Simulation summary

crystal & case & theory & remark & result \\
\hline
gas-phase ligand exchange Ru(C2H5)Cp(CO)2 + SiH2Cl2 → RuCpCl(CO)2 + SiH2ClCH2CH3 & - & ωB97X-D3(BJ) & - & reacting Ru-C bond length in reactant 1 2.13 Å; MBO(Ru–C) for the reacting bond in the first reactant 0.91; Hirshfeld partial charge on the Ru atom of the first reactant 0.33 e; length of the reacting Si–Cl bond in the second reactant 2.04 Å; second-reactant Mayer bond order for the Si–Cl bond that undergoes reaction 1.18; Si Hirshfeld charge (reactant 2) 0.35 e \\
CHOH* → CH* + OH* on Co/Si-terminated CoSi$_2$(110) & - & rev-vdW-DF2 & this method missed its lab check & reaction barrier measured from the adsorbed reactant 0.65 eV \\
TiN(100) (clean surface) & C atom (bonded to 2 H, O and C) of intact adsorbed SiMe3(OEt), coverage 0.86 per nm² & PBEsol ΔSCF on r²SCAN+rVV10 geometries & its lab check passed, but had no case like this; the hole is probably overscreened in this small cell & C 1s BE (vs. E$_F$, one-point calibration to experiment) 287.77 eV \\
first transition state in the aqueous oxidation of the Ge-Si bond of Ge(SiH3)2F-SiH3 (a cluster model of SiGe) by H2O2 & 3 further explicit waters, etchant at 1 mol/L, multistep oxidation; at this point: Si-O forms and 2 H transfers & ωB97M-V/SMD//B3LYP-D4 & - & Ge-Si Wiberg bond order (bond to the leaving group) 0.91; IAO-derived charge of the germanium center 0.30 e; partial charge on the leaving silicon from intrinsic atomic orbital analysis 0.57 e \\